compound; space group; method; largest spin magnetic moment in an atom-centered sphere [μB]
CrVMo₂O₆; R3; r²SCAN+U; 2.43